Computed values

When KCO3 in P-1 is calculated with DFT-PBEsol, the net magnetic moment μ is 0.0 μB/atom.
When CaGe$_2$S$_2$ in P-3m1 is calculated with DFT-r2SCAN, the net magnetic moment μ is 0.0 μB/atom.
When Nb$_3$O$_7$F in Cmm2 is calculated with DFT-r2SCAN, the net magnetic moment μ is 0.0 μB/atom.
When CsPd$_4$CdTe$_2$ in P4/mmm is calculated with DFT-r2SCAN, the net magnetic moment μ is 0.0 μB/atom.
We ran r2SCAN+rVV10 on BaHgBO3 in C2/m and found that its net magnetic moment μ is 0.0 μB/atom.
When Co$_2$V$_2$O$_7$ in P2$_1$/c is calculated with r2SCAN+U, the net magnetic moment μ is 0.0 μB/atom.
When CaHBr in P4/nmm is calculated with rev-vdW-DF2, the net magnetic moment μ is 0.0 μB/atom.
We ran vdW-DF3-opt2 on Tl$_5$O$_2$ in P-3m1 and found that its net magnetic moment μ is 0.0 μB/atom.
We ran r2SCAN+rVV10 on CsCl-type ThBi and found that its net magnetic moment μ is 0.4 μB/atom.
We ran r2SCAN+rVV10 on spinel ZnGa2O4 in Fd-3m and found that its net magnetic moment μ is 0.0 μB/atom.
We ran r2SCAN+rVV10 on Te$_3$O$_5$F$_2$ in P2$_1$ and found that its net magnetic moment μ is 0.0 μB/atom.
We ran DFT-PBEsol on PtTiO$_4$ in I4$_1$md and found that its net magnetic moment μ is 0.0 μB/atom.
When TlBiTi2O6 in I4mm is calculated with DFT-r2SCAN, the net magnetic moment μ is 0.0 μB/atom.
When KRhO$_2$ in P6$_3$/mmc is calculated with DFT-r2SCAN, the net magnetic moment μ is 0.0 μB/atom.
We ran DFT-r2SCAN on Na$_2$SiO$_3$ in Cmc2$_1$ and found that its net magnetic moment μ is 0.0 μB/atom.
When KNaBeH$_4$ in P6$_3$ is calculated with DFT-r2SCAN, the net magnetic moment μ is 0.0 μB/atom.